PBEsol predicts that AlAu [P2₁/m, no. 11] (remark: not checked against measurements) has a ballistic conductance per area (across the (111) plane) of 0.541 ×10¹⁵ S/m² and a ballistic conductance per area (mean over all planes) of 0.551 ×10¹⁵ S/m².
PBEsol ΔSCF on r2SCAN geometries predicts that Si on N's site in wurtzite GaN [P63mc] (charge -1, atom: Ga with 3 N at 1.96 Å and 1 Si at 2.19 Å, 2.2 Å from the defect) (remark: such values missed their lab check, which had only other elements) has a core-level Ga 2p binding-energy shift (relative to the perfect crystal) of -0.95 eV.
HSE06 on r2SCAN+rVV10 geometries predicts that rutile TiO2 with 1 Gd for Ti and 1 interstitial H in 8 formula units (lowest arrangement found, stress-free, space group P1) (remark: not checked against measurements; 4f levels left out) has a calculated band gap of 3.84 eV.
r2SCAN+rVV10//rev-vdW-DF2 predicts that the reaction Al(Me-amd)I2* → Al(Me-amd)I* + I* on Al-terminated θ-CuAl2(001) (Me-amd: N,N'-dimethylacetamidinate) (remark: the same calculation in rev-vdW-DF2 missed its lab check) has an activation barrier from the adsorbed reactant of 0.17 eV and an energy of the transition state relative to the gas-phase reactant of -2.14 eV.